Computed values

| Crystal | Symmetry | Method | net magnetization [μB/atom] |
|---|---|---|---|
| MgZn3Se4 | I-42m | r2SCAN meta-GGA | 0.00 |
| KZr30Ge6Si2N10Te4 | Amm2 | r2SCAN meta-GGA | 0.00 |